DFT results

At the PET-OMat-S (machine-learned potential) level, P substituting for S in Ag2CdSnS4 (I-42m) (1 in 16) shows a substitution energy of 1.30 eV.

According to GGA-PBEsol, a bismuth atom occupying a zinc lattice site (BiZn) (site 2 of 3) in Mo2O9Zn3 (P21/m) (sublattice concentration 1/6) has a substitution energy of 2.30 eV.

According to r2SCAN+SOC, Ba7ZrCa4Au4 (Cm) (middle pair) (remark: doubtful: it includes the strain energy of another functional's geometry) has a pair interaction energy (negative = attractive) of 0.063 eV.

At the MS-B86bl level, RhAl5 (I4/mcm) shows a N(E) within ~0.4 eV of E_F of 0.311 states/eV per atom.

According to GGA-PBEsol, Co2LaRu (R3m) has a volume of 18.2 Å³/atom.

At the GGA-PBEsol level, Ni2Zr2Ge3 (Cmcm) shows an enthalpy of formation of -0.70 eV per atom.

At the HSE level, C substituting for Ge (next to 4 Si) in SnSiGe2 (P-4m2) (1 in 16) shows a calculated energy of the lowest unoccupied state relative to the highest occupied state of 0.186 eV.

At the r2SCAN+D3(BJ) level, neutral lithium at an interstitial site (Li_i) in As2Ge3P (C2/m) (36 atoms per supercell, pure elements as reference) shows a defect formation enthalpy ΔH_f of -0.42 eV.